Simulation summary

## low-density amorphous InGaZnO4 (5.24 g/cm³), Zn atom (bonded to 3 O; 3.35 Å from the defect) at interstitial H (charge +1; as a hydroxyl; nearest metals In at 2.6 Å, Zn at 2.7 Å, Zn at 2.7 Å, Zn at 2.7 Å and Ga at 3.3 Å)
DFT (r2SCAN) results
remark: such values missed their lab check; a learned potential made the glass
quadrupole coupling C_Q of ⁶⁷Zn: 52.6 MHz
field-gradient asymmetry η: 0.20

## amorphous In-Zn oxide (In:Zn = 1:3), Zn atom (bonded to 4 O; 3.99 Å from the defect) at an O vacancy holding one H (charge -1; as H on metal; the missing O was bonded to 1 In and 3 Zn; nearest metals Zn at 1.5 Å, Zn at 2.0 Å, Zn at 2.1 Å, In at 2.1 Å and In at 3.5 Å)
DFT (r2SCAN) results
remark: such values missed their lab check; a learned potential made the glass; it may ionize in a larger cell; metals trap two of the electrons, and in HSE06 such forms are almost never as stable as charge +1; the sign means little, as η is near 1
quadrupole coupling C_Q of ⁶⁷Zn: 12.1 MHz
field-gradient asymmetry η: 0.98

## a-GaZnO (Ga:Zn = 1:5), Zn atom (bonded to 4 O; 3.38 Å from the defect) at an O vacancy holding one H (charge -1; as H on metal; the missing O was bonded to 2 Ga and 1 Zn; nearest metals Ga at 1.7 Å, Zn at 1.8 Å, Ga at 2.5 Å, Zn at 3.1 Å and Zn at 3.3 Å)
DFT (r2SCAN) results
remark: such values missed their lab check; a learned potential made the glass; metals trap two of the electrons, and in HSE06 such forms are almost never as stable as charge +1
quadrupole coupling C_Q of ⁶⁷Zn: -24.7 MHz
field-gradient asymmetry η: 0.64

## In-Ga-Zn oxide (amorphous, 3:1:2 metal atomic ratio), Zn atom (bonded to 4 O; 3.32 Å from the defect) at interstitial H (charge +1; as a hydroxyl; nearest metals Zn at 2.5 Å, In at 2.7 Å, Ga at 2.8 Å, Ga at 3.0 Å and In at 3.1 Å)
DFT (r2SCAN) results
remark: such values missed their lab check; a learned potential made the glass; the structure isn't a minimum in HSE06
quadrupole coupling C_Q of ⁶⁷Zn: 33.6 MHz
field-gradient asymmetry η: 0.36

## amorphous Ga-Zn oxide (Ga:Zn = 1:1), Zn atom (bonded to 4 O; 3.76 Å from the defect) at interstitial H (charge +1; as a hydroxyl; nearest metals Zn at 2.3 Å, Zn at 2.4 Å, Zn at 2.5 Å, Zn at 2.8 Å and Zn at 3.2 Å)
DFT (r2SCAN) results
remark: such values missed their lab check; a learned potential made the glass; the sign means little, as η is near 1
quadrupole coupling C_Q of ⁶⁷Zn: -12.8 MHz
field-gradient asymmetry η: 0.97

## In-Ga-Zn oxide (amorphous, 5:1:3 metal atomic ratio), Zn atom (bonded to 4 O; 3.83 Å from the defect) at an O vacancy holding one H (charge -1; as H on metal; the missing O was bonded to 1 Ga and 2 Zn; nearest metals In at 1.6 Å, In at 1.8 Å, Zn at 1.9 Å, Zn at 3.5 Å and In at 3.6 Å)
DFT (r2SCAN) results
remark: such values missed their lab check; a learned potential made the glass; it may ionize in a larger cell; metals trap two of the electrons, and in HSE06 such forms are almost never as stable as charge +1; the sign means little, as η is near 1
quadrupole coupling C_Q of ⁶⁷Zn: 17.7 MHz
field-gradient asymmetry η: 0.98